First-principles data

θ-Al2O3 (C2/m), point defect Si_Al, charge 0, spin 1/2, on the Al site with 4 O at a mean 1.77 Å, about C1 symmetry, nucleus: Al with 4 O at 1.77 to 1.83 Å, 2.56 Å from the atom with the most spin
functional: r2SCAN on HSE06 geometries
remark: this charge is never the stable one
quadrupole coupling eQVzz/h of ²⁷Al: 5.71 MHz
net spin on the atom (in its Voronoi cell): 0.164 electrons

wurtzite AlN, Sc_Al–N_i complex, charge 0, spin 1/2, about Cs symmetry, nucleus: Al with 4 N at 1.87 to 1.90 Å, 4.57 Å from the atom with the most spin, mean of 2 alike
functional: r2SCAN on HSE06 geometries
quadrupole coupling eQVzz/h of ²⁷Al: -2.19 MHz
net spin on the atom (in its Voronoi cell): 0.002 electrons